* tetragonal KO2 (I4/mmm): vdW-DF2 local spin moment on O 0.33 μ_B
* tetragonal CsO2: rev-vdW-DF2 local spin moment on O 0.32 μ_B